Simulation summary

- Co (Fm-3m), free-standing 0.2 nm thick (111) film, 1 atomic layer, 300 K, current along [10-1]: DFT (PBEsol) (remark: not checked against measurements) ballistic conductance per width (Fermi level shifted by -0.2 eV) 7.59 G₀/nm, ballistic conductance per width (Fermi level shifted by -0.1 eV) 7.89 G₀/nm, ballistic conductance per width (Fermi level shifted by +0.1 eV) 8.24 G₀/nm, ballistic conductance per width (Fermi level shifted by +0.2 eV) 8.35 G₀/nm
- MoO(EtCp) adsorbed on Mo(110): rev-vdW-DF2 (remark: this method missed its lab check) formation energy (against Mo(s), CH4(g), H2O(g) and H2(g)) 3.84 eV
- AlN(0001) with 3/4 ML NH2 and 1/4 ML NH3 on the top-layer Al atoms, reaction N-H* + Ru(C6H6)(chd) → N-Ru(chd)(C6H6·H)* (Ru(C6H6)(chd) = (benzene)(1,3-cyclohexadiene)ruthenium), 1.00 nm² surface unit cell: r2SCAN+rVV10 (remark: the polar slab has an unscreened field) length of the new H-C bond in the product 1.10 Å, length of the new Ru-N bond in the product 2.06 Å
- acetylacetone (enol) adsorbed on bare α-quartz SiO2(0001), closed by siloxane bridges, coverage 0.70 per nm², intact: r2SCAN+rVV10 net Bader charge on the adsorbate 0.01 e, vacuum level shift on adsorption -0.17 eV
- one Bi atom on a free-standing GaSe monolayer missing one Se atom from its upper face, adsorption minimum, atom coming from beneath the sheet: r2SCAN+rVV10 (remark: this method missed its lab check) height above the sheet's mid-plane -5.47 Å
- Sc on the Al site at the 180° domain boundary on the (21-30) plane in wurtzite AlN, IDB* kinked at intervals of 2½ cells, wall step carried by those kinks, +2% equibiaxial strain normal to P, charge 0, areal defect density on the wall of 1 per 82 Å²: r2SCAN+rVV10 shortest bond of Sc (at its best place at the wall) 2.05 Å, Bader charge of Sc (at its best place at the wall) 1.90 e, shortest bond of Sc (in its preferred domain) 2.06 Å, Bader charge of Sc (in its preferred domain) 1.90 e
- amorphous In2O3 (a-In2O3), In atom (bonded to 5 O and 1 H; to 6 O without the defect; 1.91 Å from the defect) at an O vacancy holding one H (charge +1; as H on metal; the missing O was bonded to 3 In; nearest metals In at 1.9 Å, In at 2.0 Å, In at 2.9 Å, In at 3.6 Å and In at 3.7 Å): r2SCAN meta-GGA (remark: such values missed their lab check, which had only other elements; a learned potential made the glass) quadrupole coupling C_Q of ¹¹⁵In 151 MHz, field-gradient asymmetry η 0.34
- baddeleyite-type HfO2, indium interstitial defect (In_i), lowest-energy state along the hop path: HSE06 hybrid DFT (remark: a rival form or path lies close; not checked against measurements) relaxation volume (charge +1, Fermi level at the valence band top) 16.3 Å³, relaxation volume (charge +1, Fermi level at the conduction band bottom) 16.4 Å³
- breaking of the Si–N bond by an aqueous OH⁻ ion in a Si(NHSiH3)(OSiH3)(OH)-NHSiH3 cluster representing silicon oxynitride, 1 M etchant, 3 more waters treated explicitly, associative channel: B3LYP-D4/C-PCM (remark: this method missed its lab check; ωB97M-V's Si-N barriers are far below those from measured etch rates) Gibbs energy rise at 25 °C (between the two points that set ωB97M-V's barrier) 53.0 kJ/mol
- shorted thin-film capacitor of wurtzite-structured Zn0.67Mg0.33O(0001) with N-terminated TaN(111) as top and bottom electrodes, t_FE = 8 cation layers, ordered alloy (minority-cation zigzag chains), B1-TaN strained to match the FE, single domain, abrupt electrode/FE interfaces: PBEsol on r2SCAN+rVV10 geometries (remark: the same calculation in HSE06 missed its lab check; an electrode reconstructed; sensitive to the k-mesh; carriers spilled into the film in r2SCAN+rVV10, so barriers and fields reflect a pinned band edge, not the interface) electron barrier (interface that the polarization points away from) -0.65 eV, electron barrier (interface that the polarization points toward) -0.18 eV, hole barrier (interface that the polarization points away from) 2.27 eV, hole barrier (interface that the polarization points toward) 1.80 eV
- aqueous cleavage of the Si-O bond of Si(C3H7)(OH)2-OSiH3 (a cluster model of a low-k film or a silane's monolayer) by HF2⁻, 1 M etchant, 3 more waters treated explicitly, associative channel: ωB97M-V/C-PCM//B3LYP-D4 (remark: this method missed its lab check; the change with temperature is unreliable; a lower path may exist) log10 of the Eyring rate per bond in s⁻¹ (80 °C, 1 mol/L of etchant) 1.7
- gaseous SbO(OH)2⁺, singlet, rearranged, cation of: dihydroxooxoantimony: ωB97X-D3(BJ) Hirshfeld charge on the Sb atom 0.99 e
- pyridine adsorbed on fluorinated rutile TiO2(110), with 5.2 terminal F and 5.2 bridging F per nm², not dissociated, surface concentration 0.87E14 cm-2: rev-vdW-DF2//r2SCAN+rVV10 (remark: not checked against measurements; depends on the slab's thickness; the surface is metastable, as it has a lower form) adsorption energy (negative if bound) -0.62 eV
- HfO4Zr (Pc), carbon-on-oxygen substitution (C_O), polar orthorhombic phase, Hf and Zr in alternate (001) planes, charge +3, spin 1/2, on the O site with 2 Hf and 2 Zr at a mean 2.19 Å, about C1 symmetry, nucleus: O with 1 C at 1.39 Å, 2 Zr at 2.19 to 2.34 Å and 1 Hf at 2.25 Å, 1.39 Å from the atom with the most spin: HSE06 hybrid DFT net p spin on the atom (in its PAW sphere) 0.051 electrons
- reaction TiCl4(g) + 7/6 Al(CH3)3(g) → TiAl(s) + 1/6 AlCl3(g) + 7/2 CH3Cl(g), per TiCl4 consumed: rev-vdW-DF2 (remark: this method missed its lab check, putting depositions too far uphill) electronic reaction energy 4.09 eV, reaction free energy with each gas at 1 bar (200 °C) 3.56 eV, reaction free energy with each gas at 1 bar (300 °C) 3.44 eV, reaction free energy with each gas at 1 bar (400 °C) 3.33 eV
- tetragonal P42/nmc ZrO2 co-doped with Al on 12.5% of cation sites and F on 6.25% of anion sites, relaxed lattice parameters and positions (zero stress), one Zr28Al4O60F4 SQS, no configurational averaging: r2SCAN meta-GGA (remark: not checked against measurements; the tetragonal cell is distorted, and is tetragonal only on average) mean optical permittivity 4.71
- gas-phase reaction SiCl3CH3 → CH3 + SiCl3: RPBE//PBE0-D3(BJ) (remark: not checked against measurements) reaction enthalpy at 298 K 338.2 kJ/mol
- aqueous species Zn(C3H10N2)(H2O)4²⁺, octahedral, singlet, ligand bound by 2 amine N; ligand, in any protonation state: 1,3-diaminopropane: B3LYP-D4/C-PCM with no outer waters bond length from Zn to the ligand's amine N 2.104 Å, shortest bond length from Zn to water 2.188 Å, longest bond length from Zn to water 2.208 Å
- the aqueous cleavage of the Si-N bond of Si(CH3)(NH2)2-NHSiH3 (a cluster model of SiCN) by water, 3 further explicit waters, in pure water, associative path: ωB97M-V/SMD//B3LYP-D4 (remark: this method missed its lab check) electronic energy of the reactant complex relative to the separated reactants -35.8 kJ/mol, electronic energy of the first transition state relative to the separated reactants (Si-O forms) 22.9 kJ/mol, electronic energy of the first intermediate relative to the separated reactants (adduct) -63.4 kJ/mol, electronic energy of the second transition state relative to the separated reactants (H transfer) -8.9 kJ/mol, electronic energy of the second intermediate relative to the separated reactants (adduct) -27.7 kJ/mol, electronic energy of the third transition state relative to the separated reactants (H transfer) -19.8 kJ/mol
- surface step WBr2* + H* ⟶ WBr* + HBr* on tetragonal WSi2(112) terminated by Si: rev-vdW-DF2 (remark: this method missed its lab check; only an estimate, as no saddle converged) activation barrier from the separately adsorbed reactants 1.60 eV
- m-O2Zr, tellurium-on-oxygen substitution (Te_O), O site surrounded by 4 Zr atoms averaging 2.21 Å away, m_tot(q = +5) = 1 μB, m_tot(q = +4) = 0 μB, q = +4 not in its ground-state configuration: DD-r2SCAN (remark: it has rearranged away from the named sites; one charge is never the lowest (negative U); an unsure charge correction; such values missed their lab check) vertical emission energy if radiative (electron capture at charge +5) 3.39 eV, vertical photoionization energy (electron release from charge +4) 5.24 eV
- the gas-phase reaction Al(CH3CH(CH2)CH3)Br2 → Al(CH3)Br2 + CH3CHCH2: transition-state theory on r2SCAN-D4//PBE0-D3(BJ) with Lindemann falloff (remark: the same calculation in ωB97M-V missed its lab check on main-group rates) log10 of the rate constant in s⁻¹ (300 °C, in 100 Pa of N2) 0.8
- dissociation step *Al(CH3)3Cl → *Al(CH3)2Cl + *CH3 on the (0001) facet of Ru: rev-vdW-DF2 (remark: this method missed its lab check; a bond is so stretched that an adsorbate may be little more than its pieces; the path may not begin at the reactant's pose; only an estimate, as no saddle converged; further bonds break past the saddle) activation barrier from the adsorbed reactant 1.37 eV
- gas-phase dissociation SiEtCl3⁺ → SiCl3 + C2H5⁺: ωB97M-V//ωB97X-D3(BJ) (remark: not checked against measurements) dissociation energy at 0 K 1.79 eV
- planar-constrained hexagonal h-GaN with 33.3% of the cations replaced by Zn and 16.7% by Ta, relaxed lattice parameters and positions (zero stress), one Ga24Zn16Ta8N48 SQS, no configurational averaging: r2SCAN+rVV10 effective coordination number of N 3.8, mean bond length of N 1.991 Å
- CaF2(111), top Ca atom (originally bonded to 7 F) carrying 2 CH3 (the surface has 2 F fewer), 1.52 nm² cell: r2SCAN+rVV10 Bader charge of the Ca atom 1.66 e, total Bader charge of the ligands -1.56 e, outward displacement of the Ca atom 0.01 Å, length of the Ca atom's shortest bond to the surface 2.33 Å, number of the Ca atom's remaining bonds to the surface 5
- aqueous cleavage of the Si-O bond of Si(OH)3-OAl(OH)3⁻ (a cluster model of a silicate of Al) by HF, 3 additional explicit H₂O, etchant at 1 mol L⁻¹, alternative pathway (associative) rather than the lowest found: PBE0-D3(BJ)/SMD//B3LYP-D4 (remark: this method missed its lab check; the metal has fewer neighbors than in many solids, so may react far more easily than its film; the metal may hold too few waters; forms with a further bridge, which can be much lower, were left out) Gibbs energy barrier at 25 °C (largest rise from the reactants or any minimum reached first) 77.2 kJ/mol
- pristine Ru(0001) against a methylated amorphous SiO2 model of SiOCH bearing 2.8 Si-CH3 and 1.4 OH groups per nm², initial uptake of bis(ethylcyclopentadienyl)ruthenium after the inhibitor 1,2,4-triazole (100 Pa; a full layer wherever it stays), at 10 Pa precursor: transition-state theory on rev-vdW-DF2//r2SCAN+rVV10 (no better than guessing on published processes) (remark: this method missed its lab check on sticking probabilities; first steps on ideal surfaces, not a film's selectivity; one patch of a glass that a learned potential made; the slab may have a lower form; this approach missed its lab check on selectivity; uptake on Ru(0001) is rough; uptake on SiOCH may be too high) log10 of the uptake rate on Ru(0001) over that on SiOCH (250 °C) 10.8, log10 of the uptake rate on Ru(0001) over that on SiOCH (350 °C) 8.4
- gas-phase reaction RhCp(C2Me2)(CO) → RhCp(C2Me2) + CO, C2Me2: 2-butyne: a collision-limit estimate on ωB97M-V//PBE0-D3(BJ) (remark: not checked against measurements) log10 of an upper bound on the high-pressure rate constant in s⁻¹ (200 °C) 5.5, log10 of an upper bound on the high-pressure rate constant in s⁻¹ (300 °C) 7.6, log10 of an upper bound on the high-pressure rate constant in s⁻¹ (400 °C) 9.1
- 4H-SiC(0001), with one H on each top Si atom, etch step (*C)3SiH + Br(g) → (*C)3Si• + HBr(g) (Br• taking H), 0.98 nm² cell: RPBE//r2SCAN+rVV10 (remark: not checked against measurements; on the hexagonally stacked one of this polytype's two terraces; without the halogen atom's spin-orbit coupling) adsorption energy before reaction (negative if bound) -0.30 eV, reaction energy (from the separated reactants to the separated products) -0.14 eV
- surface step cyclo[CH(SiH2)CHCHCHCH]* → (Cp)* + SiH2* on the Ru/Si-terminated CsCl-type RuSi(110) surface: optB88-vdW//rev-vdW-DF2 (remark: not checked against measurements) reaction energy (each species adsorbed separately) 0.50 eV
- hydroxylated alpha-Al2O3 (0001) carrying 15.3 × 10¹⁴ bridging OH/cm², gain peak (mostly the symmetric C-H stretch of CH3 bonded to O; the higher in wavenumber of 2 such) in the infrared difference spectrum (after less before, reacting groups only, field normal to the surface, 20 cm-1 line width) of the step O-H* + Hf(OMe)4 → O-Hf(OMe)3* + MeOH, 1.4 nm² supercell: r2SCAN+rVV10 (remark: not checked against measurements; the product may have lower forms) infrared intensity gained (per cell, as that of one line of the same height) 58 km/mol